Ni replacing Hf in hafnon (hafnium orthosilicate) (charge -2, spin 1, about C2v symmetry, nucleus: O with 1 Si at 1.61 Å, 1 Hf at 2.06 Å and 1 Ni at 2.13 Å, 2.13 Å from the atom with the most spin, mean of 2 alike) was studied in r2SCAN on HSE06 geometries (remark: in a test radical the isotropic part was over 25% off the all-electron value), where its isotropic part of the ¹⁷O hyperfine tensor equals -18.4 MHz and its electron–nuclear dipolar coupling constant T for ¹⁷O (A∥ = A_iso + 2T) equals -5.13 MHz.
As on Si's site next to Ga on Si's site in α-quartz SiO2 (P3221) (charge +1, spin 1/2, about C1 symmetry, nucleus: O with 1 Si at 1.60 Å and 1 Ga at 1.75 Å, 3.01 Å from the atom with the most spin) was studied in DD-PBE0 on HSE06 geometries (remark: HSE06, which gave the structure, may spread the hole too far), where its isotropic part of the ¹⁷O hyperfine tensor equals -0.64 MHz, its electron–nuclear dipolar coupling constant T for ¹⁷O (A∥ = A_iso + 2T) equals -2.64 MHz, its nuclear quadrupole coupling constant of ¹⁷O equals -5.60 MHz and its Voronoi spin population of the atom equals 0.012 electrons.
Al on Ga's site next to Mg on Ga's site in β-Ga2O3 (C2/m) (charge 0, spin 1/2, on the Ga site with 6 O at a mean 2.00 Å and the Ga site with 6 O at a mean 2.00 Å, about C1 symmetry, nucleus: O with 2 Ga at 1.81 to 1.82 Å and 1 Mg at 1.97 Å, 2.88 Å from the atom with the most spin) was studied in DD-PBE0 on HSE06 geometries, where its isotropic part of the ¹⁷O hyperfine tensor equals -4.44 MHz, its electron–nuclear dipolar coupling constant T for ¹⁷O (A∥ = A_iso + 2T) equals -4.49 MHz, its nuclear quadrupole coupling constant of ¹⁷O equals 5.49 MHz and its Voronoi spin population of the atom equals 0.024 electrons.
In replacing Hf in o-hafnium dioxide (#29) (charge 0, spin 1/2, about C1 symmetry, nucleus: O with 2 Hf at 2.04 to 2.14 Å, 1 O at 2.32 Å and 1 In at 2.47 Å, with the most spin) was studied in PBEsol on HSE06 geometries (remark: a lower, rearranged state exists; the electron may be partly the host's own), where its isotropic part of the ¹⁷O hyperfine tensor equals -23.0 MHz, its electron–nuclear dipolar coupling constant T for ¹⁷O (A∥ = A_iso + 2T) equals -65.1 MHz, its nuclear quadrupole coupling constant of ¹⁷O equals -7.11 MHz and its Voronoi spin population of the atom equals 0.423 electrons.
Mg replacing Ge in alpha-quartz germanium oxide (charge +2, spin 2, about C1 symmetry, nucleus: O with 2 Ge at 1.75 to 1.76 Å, 5.56 Å from the atom with the most spin) was studied in DFT-HSE06 (remark: a lower, rearranged state exists; the ground state is unsure), where its isotropic part of the ¹⁷O hyperfine tensor equals -3.95 MHz, its electron–nuclear dipolar coupling constant T for ¹⁷O (A∥ = A_iso + 2T) equals -1.28 MHz, its nuclear quadrupole coupling constant of ¹⁷O equals -7.17 MHz, its η equals 0.72, its Voronoi spin population of the atom equals 0.027 electrons and its atomic s spin population ρ_s (PAW sphere) equals 0.002 electrons.
Within DD-PBE0 on HSE06 geometries, the H-Si pair (H_i–Si_Zr) in monoclinic zirconium oxide (#14) (charge 0, spin 1/2, about C1 symmetry, nucleus: O with 1 Si at 1.66 Å and 2 Zr at 2.15 to 2.20 Å, 1.66 Å from the atom with the most spin) (remark: this charge is never the stable one) is found to have an isotropic part of the ¹⁷O hyperfine tensor of -55.0 MHz, an electron–nuclear dipolar coupling constant T for ¹⁷O (A∥ = A_iso + 2T) of -13.1 MHz, a nuclear quadrupole coupling constant of ¹⁷O of -2.85 MHz and a Voronoi spin population of the atom of 0.075 electrons.
Within r2SCAN on HSE06 geometries, O on N's site next to interstitial H in BN (F-43m) (charge +1, spin 1/2, about C3v symmetry, nucleus: O with 1 H at 1.14 Å and 3 B at 1.58 Å, part of the defect, 1.14 Å from the atom with the most spin) (remark: this charge is never the stable one; in a test radical the isotropic part was over 25% off the all-electron value) is found to have an isotropic part of the ¹⁷O hyperfine tensor of -182 MHz and an electron–nuclear dipolar coupling constant T for ¹⁷O (A∥ = A_iso + 2T) of -42.8 MHz.
Cr on Ti's site in rutile TiO2 (P42/mnm) (charge +1, spin 1/2, about C1 symmetry, nucleus: O with 1 Cr at 1.84 Å and 2 Ti at 2.00 to 2.07 Å, 1.84 Å from the atom with the most spin) was studied in DD-PBE0 on HSE06 geometries, where its isotropic part of the ¹⁷O hyperfine tensor equals 3.29 MHz, its electron–nuclear dipolar coupling constant T for ¹⁷O (A∥ = A_iso + 2T) equals -8.34 MHz, its nuclear quadrupole coupling constant of ¹⁷O equals -3.02 MHz and its Voronoi spin population of the atom equals 0.001 electrons.